Computed values

Calculations on TiBr3Cl (space group P2, #3) with vdW-DF-cx yield an energy of mixing ΔE_mix (reference states: TiCl4 and TiBr4, both in space group P2/c) of 3.347 meV atom⁻¹.